{"formula": "Ru2FeNiAl4", "sg": "P4mm", "xc": "PET-OMat-S (machine-learned potential)", "G_VRH [GPa]": 92.22, "isotropic Young's modulus in the Voigt–Reuss–Hill (VRH) scheme [GPa]": 234.5, "elastic tensor component C11 [GPa]": 245.2, "elastic tensor component C12 [GPa]": 129.6, "elastic tensor component C13 [GPa]": 128.2, "elastic tensor component C33 [GPa]": 280.6}
{"formula": "HfPt2S6", "sg": "C2/m, no. 12", "xc": "MACE-MPA-0+D3(BJ) (machine-learned potential)", "G_VRH [GPa]": 20.49, "isotropic Young's modulus in the Voigt–Reuss–Hill (VRH) scheme [GPa]": 54.10, "Voigt-Reuss-Hill Poisson ratio ν_VRH": 0.321}